Compound, Space group, System, Functional, Remark, Result
AlTi₂N, #194, magnesium substitutional on titanium, PBEsol on r2SCAN geometries, not checked against measurements, "Mg impurity formation energy, referenced to bulk Mg and bulk Ti 2.06 eV"
isolated Re adatom on clean m-HfO₂(-111), -, unreacted with the surface, HSE06+D3(BJ)//r2SCAN+rVV10, the same calculation in r2SCAN+rVV10 missed its lab check; rests on an intact structure that is metastable against reacting with the surface, single-atom adsorption strength relative to the gas-phase atom (higher = more strongly bound) 1.74 eV
GaN(10-10) fully covered with Ga–NH₂ and N–H groups (one adsorbate per top-layer Ga or N), -, "band of the N-H stretch of weakly hydrogen-bonded NH bonded to three Ga (one mode per cell) at the reacting site after the step N-H* + SiMe3(NMe2) → N-SiMe3* + HNMe2, 1.0 nm² cell", DFT (PBEsol), not checked against measurements; another conformer than in r2SCAN+rVV10; the product may have lower forms, infrared intensity per cell for polarization perpendicular to the surface 5.6 km/mol
hydroxylated (-111) surface of monoclinic ZrO₂ with 4.5 bridging OH groups per nm², -, "Mg atom (bonded to 5 C, and to 2 O of the surface) of intact adsorbed MgCp2, coverage 0.75 per nm²", PBEsol ΔSCF on r2SCAN+rVV10 geometries, "not checked against measurements; partly dissociated, with a bond stretched by over 18%; a bond of the surface opens", chemical shift of the Mg 2p3/2 binding energy relative to Mg bonded to 10 C in gaseous MgCp2 -1.85 eV
amorphous Ga-Zn oxide (Ga:Zn = 1:5), -, "O atom (bonded to 1 Ga and 3 Zn; 2.89 Å from the defect) at interstitial H (charge -1; as H on metal; nearest metals Zn at 1.7 Å, Zn at 2.0 Å, Zn at 2.4 Å, Zn at 2.5 Å and Zn at 2.9 Å)", LAK on r2SCAN geometries, such values missed their lab check; a learned potential made the glass; usually not the lowest form at this charge, NQCC C_Q for ¹⁷O 3.03 MHz
cubic lanthana, #206, platinum in an interstitial position, hybrid DFT (HSE06), the guest may have taken a host atom's site, "nearest-neighbour Pt–La distance, charge state -2 2.66 Å"
cubic yttria, -, "interstitial cobalt (Coᵢ) diffusion, path: the lowest for long-range travel, charge +1", hybrid DFT (HSE06), the supercell may bias an open shell's anisotropy; not checked against measurements, "minimum eigenvalue of ΔP_ij = P_ij(saddle) − ⟨P_ij(ground state)⟩, averaged over orientations, P being the elastic dipole tensor (positive for expansion) -4.3 eV; middle principal value of the elastic dipole difference between the transition state and the orientational average of the ground state, positive for expansion 5.7 eV; highest principal value of the activation elastic dipole tensor (saddle point minus orientation-averaged ground state, positive for expansion) 7.2 eV"
gaseous Ta(SH)5, -, name: pentakis(sulfanyl)tantalum, CCSD(T)//ωB97X-D3(BJ), not checked against measurements, vertical ionization potential 9.36 eV; AIE 8.53 eV; EA (vertical) 2.13 eV; AEA 2.59 eV; VDE of the anion 2.86 eV
Si₃Ge (P-4m2) doped with gallium to 1.9×10²⁰ cm⁻³ (0.521% of the silicon sites), -, "ordered alloy, periodic array of neutral dopants, site beside 2 Si and 2 Ge, at the undoped r2SCAN lattice, site symmetry mm2", DFT (r2SCAN), "not checked against measurements; another form is close in energy, and other methods may prefer it", "SOC-induced change in E_VBM − E_F (undoped host, rigid-band approximation, same hole concentration) 0.035 eV"
atom of manganese replacing aluminum at the coincidence interface joining the (111) face of Al₃Sc to the (0001) face of titanium, -, "one solute atom per 0.87 nm², matched at 1:4 surface cells, rotated by 0°, Ti strained by -1.6% and -1.6%", DFT (r2SCAN), "not checked against measurements; an idealized interface, with no sites tried inside the Ti", "minimum segregation energy over all sites, relative to a substitutional site in bulk Al₃Sc (negative if bound) 0.08 eV"
Si_Al-H complex near the a-Al₂O₃/a-InGaZnO₄ interface, -, 0.9 Å into the amorphous Al2O3 from interface 1, HISS, one site in one model; the passivant doesn't stay bonded at the defect; not checked against measurements, "E_b(H) at constant q = +1 (vs. free H atom, E_b > 0 means bound) -0.33 eV; energy gain on capture of a free H atom (positive if bound), Fermi level at the a-InGaZnO₄ valence band maximum 6.09 eV; detachment energy of hydrogen as a free atom when the Fermi level lies at midgap of amorphous InGaZnO₄ 4.32 eV; E_b(H) at E_F = E_C of a-InGaZnO₄ (vs. free H atom, E_b > 0 means bound) 2.54 eV"
gaseous HfO(OH)2, -, name: dihydroxooxohafnium, binary-encounter-Bethe (BEB) theory on G0W0 levels//ωB97X-D3(BJ), not checked against measurements, "σ_ion (total, electron impact, 12 eV) 0.385 Å²; σ_ion (total, electron impact, 15 eV) 1.76 Å²; σ_ion (total, electron impact, 20 eV) 3.96 Å²; σ_ion (total, electron impact, 30 eV) 6.94 Å²; σ_ion (total, electron impact, 50 eV) 9.66 Å²; σ_ion (total, electron impact, 70 eV) 10.5 Å²"
rutile titanium dioxide, #136, "manganese substitutional on titanium, charge +1, spin 2, about C1 symmetry, nucleus: Ti with 6 O at 1.91 to 2.07 Å, 2.92 Å from the atom with the most spin, mean of 2 alike", r2SCAN on HSE06 geometries, "not checked against measurements; a lower, rearranged state exists", quadrupole coupling constant eQV_zz/h for titanium-47 -21.8 MHz
"GaN in the flat-layer P6_3/mmc-type hexagonal structure (planarity imposed), with Zn on 8.33% and Si on 8.33% of cation sites", -, "clamped to the wurtzite phase's (0001) plane at +2% biaxial strain, one quasi-random Ga40Zn4Si4N48 cell", r2SCAN+rVV10, -, mean Bader charge on Ga atoms 1.70 e; mean Bader charge on Zn atoms 1.13 e; mean Bader charge on Si atoms 3.13 e; mean Bader charge on N atoms -1.77 e
bilayer of a-Al₂O₃ on top of a-In₃GaZn₂O₈, -, Al atom (bonded to 4 O at 1.72 to 1.87 Å; 2.0 Å from the defect's centre; 0.8 Å into the amorphous Al2O3 from the interface) at an O vacancy (charge +2; 0.6 Å into the amorphous In3GaZn2O8 from the interface) in a stack, r2SCAN ΔSCF on HSE06 geometries, atoms' shifts narrowly missed their lab check; one small model of the interface; includes a wider rearrangement of the stack; atoms move off their sites; the frozen core made Al's shifts 12% off in test molecules, "E_B(Al 2p, with defect) − E_B(Al 2p, same atom without defect) 1.37 eV"
adsorbed HCl on Si-terminated NiSi₂(111) carrying 5.2 pre-adsorbed Cl per nm², -, 1.15 nm² cell, optB88-vdW//rev-vdW-DF2, the same calculation in rev-vdW-DF2 missed its lab check on clean surfaces, "surface binding energy of the adsorbate, E_b (negative if bound) -0.38 eV; adsorption energy penalty vs. the clean surface (positive = weaker binding) -0.16 eV"
an N dangling bond (backed by two Si) near the interface of Si3N4 on the polar faces of GaN, -, "5.4 Å into the amorphous Si3N4 from interface 1, the Ga face, (0001), of GaN against Si3N4", DFT (r2SCAN), one site in one model; shallow levels aren't counted, most stable defect charge state with the Fermi energy at the valence-band maximum of GaN 1 e; q (E_F at GaN CBM) -1 e
amorphous phase of GeSe, -, "reaction Ge-Ge + H2O → Ge-OH + H-Ge of one molecule with one Ge-Ge bond, at one 2.47 Å bond picked as typical, with the attacked Ge bonded to 2 Se and 2 Ge, and the leaving Ge to 2 Se and 2 Ge at angles of 91°, 102° and 151° to the bond, in the product", r2SCAN+rVV10, a learned potential made the glass, Bader charge on Ge at the site of attack 1.01 e; Bader charge of the leaving germanium 0.87 e; Bader charge of the molecule-derived O -1.24 e; atoms-in-molecules (AIM) net charge of the transferred hydrogen -0.24 e
a-In–Ga–Zn–O with cation ratio In:Ga:Zn = 3:2:1, -, "O atom (bonded to 2 In and 1 Ga; 3.60 Å from the defect) at an O vacancy holding one H (charge +1; as H on metal; the missing O was bonded to 1 In and 2 Ga; nearest metals Ga at 1.7 Å, Ga at 2.1 Å, In at 2.5 Å, Ga at 3.0 Å and Zn at 3.6 Å)", DFT (r2SCAN), "not checked against measurements; a learned potential made the glass; without the cell's charged background, about 0.2 eV higher per unit of positive charge; with the core hole its sign may differ", initial-state oxygen 1s core-electron binding energy minus its mean value in the film without defects 0.04 eV; initial-state O 1s core-level binding energy shift relative to the same atom in the defect-free structure -0.02 eV
amorphous In-Ga mixed oxide with a molar In-to-Ga ratio of 1:5, -, "Ga atom (bonded to 5 O at 1.86 to 2.02 Å) (the highest in coupling of 3 such), defect-free, quenched sample 7", LAK on r2SCAN geometries, such values missed their lab check; a learned potential made the glass, ⁷¹Ga quadrupole coupling C_Q (eQV_zz/h) 13.4 MHz
ZnTe, F-43m, "Bi on Zn's site, in its lowest form at each charge", hybrid DFT (HSE06), not checked against measurements, "ΔE^f (q = 0, hydrostatic, ΔV/V_0 = -1.5%) 124 meV; ΔE^f (q = 0, hydrostatic, ΔV/V_0 = +1.5%) -122 meV; formation energy relative to the unstrained crystal at -2% biaxial strain in the (001) plane, most stable orientation, defect charge 0 136 meV; formation energy relative to the unstrained crystal at +2% biaxial strain in the (001) plane, most stable orientation, defect charge 0 -167 meV; formation enthalpy change of the defect in charge state 0 with uniaxial loading along [110] to -1% strain, preferred orientation 25 meV; formation enthalpy change of the defect in charge state 0 with uniaxial loading along [110] to +1% strain, preferred orientation -49 meV"
transition state for gas-phase ligand exchange between Si(CH₂CH₃)(CH₃)₃ and Zn(C₂H₅)₂ to give Si(CH₂CH₃)₂(CH₃)₂ and Zn(C₂H₅)(CH₃), -, singlet path, ωB97X-D3(BJ), -, d(Zn–C) of the forming bond 2.09 Å; Mayer bond order of the developing zinc–carbon bond 0.66
amorphous Ga-Zn mixed oxide with a molar Ga-to-Zn ratio of 5:1, -, "Zn atom (with a share of the trapped electrons; neighbours O at 1.93, 2.03 and 2.07 Å; nearest metal Ga at 2.48 Å; 1.55 Å from the defect) at an O vacancy holding one H (charge -1; as H on metal; the missing O was bonded to 2 Ga and 2 Zn; nearest metals Zn at 1.6 Å, Ga at 1.8 Å, Ga at 2.1 Å, Zn at 2.2 Å and Ga at 3.2 Å)", HSE06 on r2SCAN geometries, such values missed their lab check; a learned potential made the glass; metals trap two of the electrons, zinc-67 quadrupolar coupling C_Q -22.0 MHz; quadrupolar asymmetry 0.79
amorphous In-Zn mixed oxide with a molar In-to-Zn ratio of 1:3, -, "In atom (bonded to 5 O at 2.09 to 2.25 Å), defect-free, quenched sample 7", LAK on r2SCAN geometries, "such values missed their lab check, which had only other elements; a learned potential made the glass", ¹¹⁵In NQCC (C_Q) 278 MHz
wurtzite ZnS with Cd on 50% of the cation sites, -, "stress-free, one quasi-random Zn24Cd24S48 cell", r2SCAN+rVV10, not checked against measurements, stiffened longitudinal acoustic velocity along c 5.14 km s⁻¹
BN, F-43m, "vanadium (V, which isn't a vacancy) on B's site, net spin 2 μB at charge 0 and 3 μB at charge -1", DFT (r2SCAN), such values missed their lab check, emission bandwidth at 0 K for hole capture by a center of charge -1 0.50 eV
gas-phase formation of Si(NH₂)₂(OCH₃)₂ and CH₃OH from Si(NH₂)(OCH₃)₃ and NH₃ by protonolysis, -, -, transition-state theory with Eckart tunneling on CCSD(T)//ωB97X-D3(BJ), the same calculation in ωB97M-V missed its lab check on rates, log₁₀[k_∞(100 °C)/(cm³ molec⁻¹ s⁻¹)] -30.9; log₁₀[k_∞(200 °C)/(cm³ molec⁻¹ s⁻¹)] -27.5; log₁₀[k_∞(300 °C)/(cm³ molec⁻¹ s⁻¹)] -25.2; log₁₀[k_∞(400 °C)/(cm³ molec⁻¹ s⁻¹)] -23.6
HfZrO₄ (HZO), #7, "tantalum substitutional on hafnium complexed with an yttrium substitutional on hafnium, an ordered alloy, in its lowest form at each charge", DFT (r2SCAN), not checked against measurements, "lowest principal value of the force dipole tensor at defect charge q = 0 (positive when it dilates the crystal) 2.5 eV; middle principal value of the elastic dipole tensor P_ij at q = 0 (positive = expands the crystal) 5.2 eV; highest principal component of the elastic dipole tensor, P_max (charge state 0, positive for expansion of the host) 7.3 eV"
cubic calcium fluoride, -, "interstitial gold (Auᵢ) diffusion, path: the lowest for long-range travel, charge +1", DFT (PBEsol), not checked against measurements, "minimum eigenvalue of ΔP_ij = P_ij(saddle) − ⟨P_ij(ground state)⟩, averaged over orientations, P being the elastic dipole tensor (positive for expansion) -1.7 eV; middle principal value of the elastic dipole difference between the transition state and the orientational average of the ground state, positive for expansion 7.7 eV; highest principal value of the activation elastic dipole tensor (saddle point minus orientation-averaged ground state, positive for expansion) 9.0 eV"
gaseous CHF2I, -, name: difluoroiodomethane, binary-encounter-Bethe (BEB) theory on G0W0 levels//ωB97X-D3(BJ), not checked against measurements, "σ_ion (total, electron impact, 12 eV) 0.544 Å²; σ_ion (total, electron impact, 15 eV) 1.68 Å²; σ_ion (total, electron impact, 20 eV) 3.48 Å²; σ_ion (total, electron impact, 30 eV) 6.28 Å²; σ_ion (total, electron impact, 50 eV) 8.59 Å²; σ_ion (total, electron impact, 70 eV) 9.15 Å²"
amorphous Ga-Zn mixed oxide with a molar Ga-to-Zn ratio of 1:2, -, "Zn atom (bonded to 4 O; 3.85 Å from the defect) at an O vacancy holding one H (charge -1; as H on metal; the missing O was bonded to 1 Ga and 3 Zn; nearest metals Zn at 1.7 Å, Ga at 1.9 Å, Zn at 1.9 Å, Zn at 2.0 Å and Zn at 3.5 Å)", DFT (r2SCAN), "not checked against measurements; a learned potential made the glass; it may ionize in a larger cell; metals trap two of the electrons, and in HSE06 such forms are almost never as stable as charge +1; without the cell's charged background, about 0.2 eV higher per unit of positive charge; with the core hole its sign may differ", initial-state zinc 1s core-electron binding energy minus its mean value in the film without defects 0.12 eV; initial-state Zn 1s core-level binding energy shift relative to the same atom in the defect-free structure 0.10 eV
zircon-type hafnium silicate, -, "fluorine substitutional on oxygen complexed with a titanium substitutional on hafnium, charge -1, spin 1, about Cs symmetry, nucleus: O with 1 Si at 1.61 Å, 1 Hf at 2.13 Å and 1 Ti at 2.26 Å, 2.26 Å from the atom with the most spin", DD-PBE0 on HSE06 geometries, -, "¹⁷O isotropic hyperfine coupling constant 3.69 MHz; axial component of the ¹⁷O hyperfine tensor, (A∥ − A_iso)/2 0.17 MHz; ¹⁷O NQCC -3.04 MHz; N↑ − N↓ in the atom's Voronoi cell 0.028 electrons"